Computed values

When copper molybdenum arsenide (Cu3MoAs2) in P-4m2, #115 is calculated with r²SCAN, the electronic DOS in a window of about ±0.2 eV centered on the Fermi energy is 0.299 states/eV per atom. We ran GGA-PBEsol on Sr2Ag2SiGe in P4mm, #99 and found that its electronic DOS in a window of about ±0.2 eV centered on the Fermi energy is 0.566 states/eV per atom, its VRH shear modulus G is 26.32 GPa, its polycrystalline Young's modulus (Hill) is 67.13 GPa, its single-crystal elastic constant C11 is 94.26 GPa, its single-crystal elastic constant C12 is 22.81 GPa and its single-crystal elastic constant C13 is 38.15 GPa. We ran SG4 on niobium tantalum vanadium carbide (Nb2TaVC4) in R-3m, #166 and found that its electronic DOS in a window of about ±0.2 eV centered on the Fermi energy is 0.404 states/eV per atom. When Nb2WB6 in R-3m is calculated with AM05, the electronic DOS in a window of about ±0.2 eV centered on the Fermi energy is 0.405 states/eV per atom. We ran GGA-PBEsol on hafnium platinum silicide (HfPtSi) in Imm2, #44 and found that its electronic DOS in a window of about ±0.2 eV centered on the Fermi energy is 0.502 states/eV per atom, its VRH shear modulus G is 87.50 GPa, its polycrystalline Young's modulus (Hill) is 228.9 GPa, its ΔE relative to Pnma is 62.39 meV/atom, its VRH Poisson's ratio is 0.308 and its polycrystalline longitudinal sound velocity is 4.792 km/s. When YV2Sn2 in I4/mmm (on the lattice of YV2Ge2) is calculated with GGA-PBEsol, the electronic DOS in a window of about ±0.2 eV centered on the Fermi energy is 0.447 states/eV per atom. We ran MVS on ThSi2-type yttrium disilicide (+3% axial strain along [100] at fixed cross-section) and found that its electronic DOS in a window of about ±0.2 eV centered on the Fermi energy is 0.408 states/eV per atom. When intermetallic NbRh5 in Cmmm, #65 (biaxial ε_∥ = -1.2%, (001) plane) is calculated with GGA-PBEsol, the electronic DOS in a window of about ±0.2 eV centered on the Fermi energy is 0.796 states/eV per atom, the E_strain is 5.996 meV/atom and the mean in-plane stress σ_∥ (positive = tensile) is -5.851 GPa. We ran rVV10 on TiPt2S3Se3 in P3m1, #156 (biaxial ε_∥ = -4.5%, (0001) plane) and found that its electronic DOS in a window of about ±0.2 eV centered on the Fermi energy is 0.125 states/eV per atom, its E_strain is 40.72 meV/atom and its mean in-plane stress σ_∥ (positive = tensile) is -6.984 GPa. We ran r²SCAN on barium yttrium zirconium oxide (Ba2YZrO6) in C2/m, #12 (biaxial ε_∥ = +1.2%, (001) plane) and found that its electronic DOS in a window of about ±0.2 eV centered on the Fermi energy is 1.007 states/eV per atom, its E_strain is 2.636 meV/atom and its mean in-plane stress σ_∥ (positive = tensile) is 2.281 GPa. When ZrAs in P63/mmc (started as NiAs type) is calculated with HSE, the electronic DOS in a window of about ±0.2 eV centered on the Fermi energy is 0.470 states/eV per atom and the average band velocity magnitude at E_F is 4.812 10⁵ m/s. When TaNbSi3C5 in P3m1, #156 is calculated with HISS+SOC (remark: doubtful: the average over energy may be far from the value at the Fermi level itself, and can even change the other way), the electronic DOS in a window of about ±0.2 eV centered on the Fermi energy is 0.234 states/eV per atom. We ran GGA-PBEsol on Ga4NP2Sb in R3m (on the lattice of Ga4NP2As) and found that its electronic DOS in a window of about ±0.2 eV centered on the Fermi energy is 0.165 states/eV per atom. We ran v2-sregTM on In4GaAsSb4 in R3m, #160 (P = 3 GPa) and found that its electronic DOS in a window of about ±0.2 eV centered on the Fermi energy is 0.032 states/eV per atom. We ran HSE on scandium tantalum phosphide (ScTaP2) in R-3m, #166 (using the ScZrP2 cell parameters) and found that its electronic DOS in a window of about ±0.2 eV centered on the Fermi energy is 0.329 states/eV per atom and its average band velocity magnitude at E_F is 5.801 10⁵ m/s. When Ti2InN MAX phase is calculated with MS2, the electronic DOS in a window of about ±0.2 eV centered on the Fermi energy is 0.528 states/eV per atom. When intermetallic Mo2PtRh in I4/mmm, #139 is calculated with HSE, the electronic DOS in a window of about ±0.2 eV centered on the Fermi energy is 0.508 states/eV per atom and the average band velocity magnitude at E_F is 6.995 10⁵ m/s. We ran PBEsol+SOC on Y4Ru3Pd in P4/mmm and found that its electronic DOS in a window of about ±0.2 eV centered on the Fermi energy is 0.548 states/eV per atom. When FeNi5 in P4/mmm is calculated with HSEsol, the electronic DOS in a window of about ±0.2 eV centered on the Fermi energy is 0.415 states/eV per atom, the spin polarization near the Fermi level is -54.51 % and the highest spin magnetic moment among all atomic sites is 3.219 μ_B. When intermetallic Y3FeZn2 in P4/mmm, #123 is calculated with GGA-PBEsol, the electronic DOS in a window of about ±0.2 eV centered on the Fermi energy is 1.128 states/eV per atom, the spin polarization near the Fermi level is -35.11 %, the VRH shear modulus G is 29.90 GPa, the polycrystalline Young's modulus (Hill) is 77.76 GPa, the single-crystal elastic constant C11 is 96.37 GPa and the single-crystal elastic constant C12 is 46.42 GPa. When Ga2NP in P3m1, #156 (+2.4% (10-10) biaxial strain, out-of-plane dimension fixed) is calculated with HSE (remark: doubtful: the average over energy may be far from the value at the Fermi level itself, and can even change the other way), the electronic DOS in a window of about ±0.2 eV centered on the Fermi energy is 0.052 states/eV per atom. When intermetallic CdVPd2 in P4/mmm, #123 (using the MgVPd2 cell parameters) is calculated with HISS, the electronic DOS in a window of about ±0.2 eV centered on the Fermi energy is 0.415 states/eV per atom and the average band velocity magnitude at E_F is 5.716 10⁵ m/s. We ran DFT-LDA on ZrTiNi2Cu2In2 in P-4m2, #115 (using the ZrTiPd2Cu2In2 cell parameters) and found that its electronic DOS in a window of about ±0.2 eV centered on the Fermi energy is 0.551 states/eV per atom. When intermetallic Sc2IrCu in Fm-3m, #225 is calculated with DFT-LDA, the electronic DOS in a window of about ±0.2 eV centered on the Fermi energy is 0.579 states/eV per atom and the average band velocity magnitude at E_F is 4.839 10⁵ m/s.